Computed values

tetragonal Ti₂PtSi₂ (P4/mbm), neutral Ti vacancy defect, supercell size: 30 atoms
functional: DFT-HSE06
D(E) averaged from about 0.4 eV below to about 0.4 eV above E_F: 0.356 states/eV per atom

tetragonal TaWCr₂ (P4/mmm), neutral N in an interstitial position, supercell size: 32 atoms
functional: DFT-HSE06
D(E) averaged from about 0.4 eV below to about 0.4 eV above E_F: 0.477 states/eV per atom